Calculated properties

Compound; Space group; Method; Result
cubic Cu₃O₁₂Ru₄; Im3̄, No. 204; r²SCAN; "C11 451 GPa; C12 136 GPa; C44 84.7 GPa"
monoclinic CaCo₄O₈; C2/m, No. 12; r2SCAN+U; "C44 33.3 GPa; C55 27.1 GPa; C66 103 GPa; C15 5.7 GPa; C25 -7.6 GPa; C35 -0.7 GPa"